Computed values

With an independent-particle absorption spectrum (r²SCAN+rVV10, shifted to HSE06's gap), we obtain for K2SrP6 (P6/mmm) a birefringence at 589 nm of 0.994, a refractive index at 589 nm of 2.95 and a computed height of the onset of absorption above the band gap of 1.16 eV.

With an independent-particle absorption spectrum (r²SCAN, shifted to HSE06's gap), we obtain for CdAs2O6 (P-31m) a birefringence at 589 nm of 0.052, a refractive index at 589 nm of 1.92 and a computed height of the onset of absorption above the band gap of 0.50 eV.

Calculations on CsCdScSe3 (Cmcm) with an independent-particle absorption spectrum (r²SCAN, shifted to HSE06's gap) yield a birefringence at 589 nm of 0.273, a refractive index at 589 nm of 2.56 and a computed height of the onset of absorption above the band gap of 0.07 eV.

Calculations on Sn2SiSF6 (P1) with an independent-particle absorption spectrum (r²SCAN+rVV10, shifted to HSE06's gap) yield a birefringence at 589 nm of 0.333, a refractive index at 589 nm of 2.02 and a computed height of the onset of absorption above the band gap of 0.20 eV.

Calculations on petzite Ag3AuTe2 with an independent-particle absorption spectrum (r²SCAN+rVV10, shifted to HSE06's gap) yield a birefringence at 589 nm of 0.000.

Calculations on NaCa4Ta3S12 (I-42d) with an independent-particle absorption spectrum (r²SCAN, shifted to HSE06's gap) yield a birefringence at 589 nm of 0.074, a refractive index at 589 nm of 2.37 and a computed height of the onset of absorption above the band gap of 0.06 eV.

Calculations on NbOCl2 (Pmn21) with an independent-particle absorption spectrum (r²SCAN+rVV10, shifted to HSE06's gap) yield a birefringence at 589 nm of 0.729, a refractive index at 589 nm of 2.46 and a computed height of the onset of absorption above the band gap of 0.21 eV.

With an independent-particle absorption spectrum (r²SCAN+rVV10, shifted to HSE06's gap), we obtain for CsBrF (I4/mmm) a birefringence at 589 nm of 0.661 and a computed height of the onset of absorption above the band gap of 0.36 eV.

With an independent-particle absorption spectrum (r²SCAN+rVV10, shifted to HSE06's gap), we obtain for Mg2ZnBN3 (P63/mmc) a birefringence at 589 nm of 0.153, a refractive index at 589 nm of 2.23 and a computed height of the onset of absorption above the band gap of 0.03 eV.

Calculations on Sn3O4 (Aea2) with an independent-particle absorption spectrum (r²SCAN, shifted to HSE06's gap) yield a birefringence at 589 nm of 0.116, a refractive index at 589 nm of 2.42 and a computed height of the onset of absorption above the band gap of 0.82 eV.

With an independent-particle absorption spectrum (r²SCAN, shifted to HSE06's gap), we obtain for LiCa3NbN4 (C2/c) a birefringence at 589 nm of 0.077, a refractive index at 589 nm of 2.40 and a computed height of the onset of absorption above the band gap of 0.92 eV.

With an independent-particle absorption spectrum (r²SCAN+rVV10, shifted to HSE06's gap), we obtain for ThZrBr8 (C2) a birefringence at 589 nm of 0.107, a refractive index at 589 nm of 2.06 and a computed height of the onset of absorption above the band gap of 0.22 eV.

Calculations on Sr2CuSbI2 (R3m) with an independent-particle absorption spectrum (r²SCAN+rVV10, shifted to HSE06's gap) yield a birefringence at 589 nm of 0.820, a refractive index at 589 nm of 2.99 and a computed height of the onset of absorption above the band gap of 0.87 eV.

With an independent-particle absorption spectrum (r²SCAN+rVV10, shifted to HSE06's gap), we obtain for SnWO4 (P21/c) a birefringence at 589 nm of 0.089, a refractive index at 589 nm of 2.29 and a computed height of the onset of absorption above the band gap of 0.06 eV.

Calculations on Li2Ge3ON4 (Cm) with an independent-particle absorption spectrum (r²SCAN+rVV10, shifted to HSE06's gap) yield a birefringence at 589 nm of 0.035, a refractive index at 589 nm of 2.12 and a computed height of the onset of absorption above the band gap of 0.28 eV.

With an independent-particle absorption spectrum (r²SCAN+rVV10, shifted to HSE06's gap), we obtain for In2SnI4 (Cmmm) a birefringence at 589 nm of 0.047, a refractive index at 589 nm of 2.91 and a computed height of the onset of absorption above the band gap of 0.52 eV.

Calculations on SiCN (Pbcn) with an independent-particle absorption spectrum (r²SCAN+rVV10, shifted to HSE06's gap) yield a birefringence at 589 nm of 3.041, a refractive index at 589 nm of 3.24 and a computed height of the onset of absorption above the band gap of 0.02 eV.

Calculations on YSBr (Pmmn) with an independent-particle absorption spectrum (r²SCAN, shifted to HSE06's gap) yield a birefringence at 589 nm of 0.139, a refractive index at 589 nm of 2.12 and a computed height of the onset of absorption above the band gap of 0.33 eV.

Calculations on Li2CaTeI2 (I4/mmm) with an independent-particle absorption spectrum (r²SCAN+rVV10, shifted to HSE06's gap) yield a birefringence at 589 nm of 0.075, a refractive index at 589 nm of 2.23 and a computed height of the onset of absorption above the band gap of 0.02 eV.

With an independent-particle absorption spectrum (r²SCAN+rVV10, shifted to HSE06's gap), we obtain for Sn2OF2 (C2/m) a birefringence at 589 nm of 0.260, a refractive index at 589 nm of 2.24 and a computed height of the onset of absorption above the band gap of 0.15 eV.

With an independent-particle absorption spectrum (r²SCAN, shifted to HSE06's gap), we obtain for Rb2W2O7 (P2_1/c) a birefringence at 589 nm of 0.087, a refractive index at 589 nm of 2.04 and a computed height of the onset of absorption above the band gap of 0.63 eV.

Calculations on TiSnOF4 (P4) with an independent-particle absorption spectrum (r²SCAN, shifted to HSE06's gap) yield a birefringence at 589 nm of 0.225, a refractive index at 589 nm of 1.80 and a computed height of the onset of absorption above the band gap of 0.22 eV.

With an independent-particle absorption spectrum (r²SCAN+rVV10, shifted to HSE06's gap), we obtain for AlPSe4 (I222) a birefringence at 589 nm of 0.243, a refractive index at 589 nm of 2.45 and a computed height of the onset of absorption above the band gap of 0.68 eV.

With an independent-particle absorption spectrum (r²SCAN+rVV10, shifted to HSE06's gap), we obtain for Zn2P2S6 (C2/m) a birefringence at 589 nm of 0.393, a refractive index at 589 nm of 2.61 and a computed height of the onset of absorption above the band gap of 0.46 eV.

With an independent-particle absorption spectrum (r²SCAN, shifted to HSE06's gap), we obtain for Rb2CdTiSe4 (Fddd) a birefringence at 589 nm of 0.138, a refractive index at 589 nm of 2.26 and a computed height of the onset of absorption above the band gap of 0.19 eV.

Calculations on Na2HfF6 (P-31m) (gap: own, wavelength: 589, thickness: 500) with r²SCAN yield a birefringence at 589 nm of 0.004 and a Abbe number of 70.5.

With an independent-particle absorption spectrum (r²SCAN+rVV10, shifted to HSE06's gap), we obtain for SiClF2 (P-1) a birefringence at 589 nm of 0.206, a refractive index at 589 nm of 1.70 and a computed height of the onset of absorption above the band gap of 0.02 eV.

With an independent-particle absorption spectrum (r²SCAN+rVV10, shifted to HSE06's gap), we obtain for Zn3In2Se6 (R3) a birefringence at 589 nm of 0.061, a refractive index at 589 nm of 2.85 and a computed height of the onset of absorption above the band gap of 0.08 eV.

With an independent-particle absorption spectrum (r²SCAN+rVV10, shifted to HSE06's gap), we obtain for LiIn2PS2 (I-4m2) a birefringence at 589 nm of 0.060, a refractive index at 589 nm of 2.70 and a computed height of the onset of absorption above the band gap of 0.06 eV.

Calculations on WZ InP with an independent-particle absorption spectrum (r²SCAN+rVV10, shifted to HSE06's gap) yield a birefringence at 589 nm of 0.073, a refractive index at 589 nm of 3.32 and a computed height of the onset of absorption above the band gap of 0.09 eV. Measurements on InP (F-43m) find a refractive index of 3.37.

Calculations on Sr3Al2O5Te (P213) with an independent-particle absorption spectrum (r²SCAN, shifted to HSE06's gap) yield a birefringence at 589 nm of 0.000, a refractive index at 589 nm of 1.93 and a computed height of the onset of absorption above the band gap of 0.12 eV.

With an independent-particle absorption spectrum (r²SCAN+rVV10, shifted to HSE06's gap), we obtain for SnOF2 (C2/c) a birefringence at 589 nm of 0.134, a refractive index at 589 nm of 1.69 and a computed height of the onset of absorption above the band gap of 0.39 eV.